According to DD-PBE0, interstitial O in a-InGaZnO₄ cooled at a rate of 3 K ps⁻¹ (remark: a learned potential made the glass; not checked against measurements, and a related check on crystals missed) has a σ[ε(0/-2)], site-to-site of 0.18 eV and a standard deviation over sites of the (0/-2) transition level above the valence band maximum of 0.16 eV.